Simulation summary

isolated Cu adatom on Ru(0001) with 25% Mo in the top layer by r2SCAN+rVV10 (remark: the added element's arrangement is assumed) => distance to the nearest Ru atom (at the easiest hop's saddle) 2.41 Å, height above the clean surface's outermost atom (at the easiest hop's saddle) 2.00 Å, Bader charge (at the easiest hop's saddle) -0.01 e, magnitude of its Hirshfeld spin moment (at the easiest hop's saddle) 0.00 μB